First-principles data

O-terminated diamond(001) covered by ZrRh3 by r2SCAN => interface energy -2.61 J/m²
Ge/Zn0.75Cd0.25Se on GaAs(110) by HSE06 + SOC => hole barrier from the first layer into the second 1.401 eV, theoretical first layer's gap 0.711 eV, theoretical second layer's gap 1.978 eV
Pt3Sn(111)/KCl(001) by r²SCAN+rVV10 (remark: this method failed a lab check: a work of adhesion's change between two substrates) => work of separation 0.40 J/m², work of adhesion (at most twice the metal's surface energy) 0.40 J/m², contact angle 140 degrees
MgAl2C2(0001) [P-3m1] with an InF3(01-12) [R-3c] overlayer by r²SCAN+rVV10 with HSE06 band edges => valence offset (film less substrate) -5.99 eV, conduction offset (film less substrate) -2.08 eV